DFT results

## antipolar orthorhombic Pbca Hf<sub>0.5</sub>Zr<sub>0.5</sub>O<sub>2</sub> with a praseodymium cation fraction of 6.25% and a compensating oxygen-vacancy concentration of 1.56% of O sites, no applied stress, one SQS realization with cell contents Hf<sub>15</sub>Zr<sub>15</sub>Pr<sub>2</sub>O<sub>63</sub>
r2SCAN+rVV10 results
mean q<sub>B</sub>(Pr): 2.21 e
mean q<sub>B</sub>(Hf): 2.73 e
mean q<sub>B</sub>(Zr): 2.68 e
mean q<sub>B</sub>(O): -1.36 e